According to r2SCAN+U, Mn₂Y₂O₅ (Pnnm, orthorhombic) has a ρ_calc of 4.95 g cm⁻³ and an energy relative to competing phases of 32 meV atom⁻¹. According to optB86b-vdW, Ba5Pb2Te4 (R-3m) has a ρ_calc of 5.93 g cm⁻³, an energy relative to competing phases of 8 meV atom⁻¹ and a density of states at the Fermi level of 0.04 per eV per atom. According to r2SCAN, MnSr₃Ge₄As₂ (P-3m1, trigonal) has a ρ_calc of 4.79 g cm⁻³, an energy relative to competing phases of 101 meV atom⁻¹, a cohesive energy of 3.65 eV/atom and a density of states at the Fermi level of 0.27 per eV per atom. According to r2SCAN+rVV10, AlSi₂Bi (Pm, monoclinic) has a ρ_calc of 5.27 g cm⁻³, an energy relative to competing phases of 66 meV atom⁻¹, a cohesive energy of 3.92 eV/atom and a density of states at the Fermi level of 0.20 per eV per atom. At the r2SCAN+rVV10 level, FeMnMgS₃ (P4/nmm, tetragonal) shows a ρ_calc of 3.65 g cm⁻³, an energy relative to competing phases of 35 meV atom⁻¹, a cohesive energy of 4.31 eV/atom and a density of states at the Fermi level of 0.13 per eV per atom. According to r2SCAN, Ti₂MgCN₂ (P-3m1, trigonal) has a ρ_calc of 4.47 g cm⁻³, an energy relative to competing phases of 17 meV atom⁻¹, a cohesive energy of 6.08 eV/atom and a density of states at the Fermi level of 0.04 per eV per atom. According to r2SCAN+D4, CdC2Br2 (P-3m1) has a ρ_calc of 4.40 g cm⁻³, an energy relative to competing phases of 28 meV atom⁻¹ and a density of states at the Fermi level of 0.01 per eV per atom. At the r2SCAN+rVV10 level, PdNi₃Sb₃ (P-3m1, trigonal) shows a ρ_calc of 9.19 g cm⁻³, an energy relative to competing phases of 90 meV atom⁻¹, a cohesive energy of 4.14 eV/atom and a density of states at the Fermi level of 0.43 per eV per atom. At the r2SCAN level, Mg4TiN4 (P-1) shows a ρ_calc of 3.13 g cm⁻³, an energy relative to competing phases of 34 meV atom⁻¹ and a cohesive energy of 4.58 eV/atom. At the r2SCAN level, AuSc (Pm-3m, cubic) shows a ρ_calc of 10.37 g cm⁻³, a cohesive energy of 4.58 eV/atom and a density of states at the Fermi level of 0.587 per eV per atom. At the r2SCAN level, SnPd₄H₂ (C2, monoclinic) shows a ρ_calc of 10.55 g cm⁻³, an energy relative to competing phases of 23 meV atom⁻¹, a cohesive energy of 3.77 eV/atom and a density of states at the Fermi level of 0.17 per eV per atom. At the r2SCAN+rVV10 level, HfRuTaO7 (P21/c) shows a ρ_calc of 8.40 g cm⁻³, an energy relative to competing phases of 46 meV atom⁻¹ and a cohesive energy of 6.75 eV/atom.